KNa$_{2}$FeO$_{3}$ in Pnma, #62 was studied in r²SCAN+U, where its net moment per magnetic atom from an unconstrained noncollinear calculation equals 0.00 Bohr magnetons.
Within r2SCAN, MnFe$_{5}$ in Amm2, #38 is found to have a calculated density of 7.34 g/cc, a signed distance to the hull of all other phases (positive above) of 150 meV/atom, an E$_{coh}$ of 4.28 eV per atom and a DOS(E$_{F}$) of 0.71 per eV per atom.
CrGa4 in Im-3m was studied in r2SCAN, where its cell volume per atom equals 17.6 Å³/atom.
ScGeSe$_{3}$ in R$\bar{3}$, #148 (light: lamp, lifetime: 1, gap: HSE06, bands: semilocal, electron mobility: 0.12) was studied in a photovoltaic cell's simulation (drift-diffusion from r²SCAN and HSE06, with an input set by hand) (remark: with an input set by hand), where its power conversion efficiency under lamp illumination equals 10.4 %, its V$_{oc}$ under lamp light equals 0.77 V, its short-circuit responsivity under the lamp spectrum equals 190 mA/W and its J–V curve fill factor under lamp irradiation equals 71 %.
HfNb$_{6}$Mo$_{2}$ in C2/m, #12 was studied in r²SCAN+DMFT at 600 K with a fixed double counting, where its share of the density of states projected onto magnetic ions at the poorer gap edge in dynamical mean-field theory (0 if there is no gap or a wide band sets it) equals 0.00 %.
YFe$_{4}$Si$_{2}$ in Pnnm, #58 was studied in r2SCAN, where its calculated density equals 6.14 g/cc, its signed distance to the hull of all other phases (positive above) equals 31 meV/atom, its E$_{coh}$ equals 4.98 eV per atom and its DOS(E$_{F}$) equals 0.42 per eV per atom.
Within r2SCAN, PrCo4As12 in No. 204 is found to have a calculated density of 7.30 g/cc, a signed distance to the hull of all other phases (positive above) of 110 meV/atom and a DOS(E$_{F}$) of 0.39 per eV per atom.
Within r2SCAN, W$_{2}$Al in P4$_{2}$/mnm, #136 is found to have a ΔH$_{f}$ of -0.05 eV per atom.
Within r2SCAN, Cs$_{3}$Bi in Fm$\bar{3}$m, #225 is found to have a cell volume per atom of 51.4 Å³/atom.
Within r2SCAN, FeGa$_{6}$Ge$_{2}$ in P$\bar{6}$2m, #189 (transition: Néel) is found to have an energy cost of spin disorder of 52 meV per spin, a ratio of spin-disordered to spin-ordered local moment magnitude of 100 % and a pressure difference Δp (magnetically disordered minus ordered) of 0.1 GPa.
Within r²SCAN+rVV10, the (0001) surface of PbTi(BO3)2 in R-3 (remark: may be polar) is found to have a surface energy per unit area of 1.71 J m-2.
Within derived from the RPA on the spins' coupling (on r²SCAN+U's orbitals), Ca$_{2}$AlCrO$_{5}$ in Ima2, #46 is found to have an absolute RPA energy difference between the ferromagnetic state and the lowest-energy competing magnetic order of 85 meV per magnetic atom.